Simulation summary

crystal & space group & system & method & result \\
\hline
Sr6Te5Se & C2/m & - & PBEsol & volume 35.0 Å³/atom \\
Hf$_3$S$_2$SeTe$_3$ & P31m & 2D form, thickness 1 layer & optB88-vdW & cleavage energy 0.39 J/m2 \\
BiTeSe$_4$ & P$\bar{1}$ & Sn incorporated on the Bi sublattice, on 1 of 6 sublattice sites & r2SCAN+D3(BJ) & substitution energy -0.76 eV \\
FeCoPt$_2$Ni$_3$ & P2/m & - & MACE-MPA-0 (machine-learned potential) & volume 12.9 Å³/atom \\